Computed values

compound  symmetry  theory  result
Zr3Na2H4O5  R3m  r²SCAN+rVV10  lowest optical vibration -13 cm⁻¹; highest vibration at Γ, with the longitudinal shift 1480 cm⁻¹
TlC2N3  Imm2  r²SCAN+rVV10  lowest optical vibration 58 cm⁻¹; highest vibration at Γ, with the longitudinal shift 2268 cm⁻¹; total width of the hyperbolic ranges 174 cm⁻¹; lowest polar vibration 58 cm⁻¹
BeRb2Se2  Ibam  r²SCAN+rVV10  lowest optical vibration 61 cm⁻¹; highest vibration at Γ, with the longitudinal shift 477 cm⁻¹; total width of the hyperbolic ranges 139 cm⁻¹
TaCO4  Cmmm  r²SCAN+rVV10  lowest optical vibration 53 cm⁻¹; highest vibration at Γ, with the longitudinal shift 1802 cm⁻¹; total width of the hyperbolic ranges 753 cm⁻¹; lowest polar vibration 124 cm⁻¹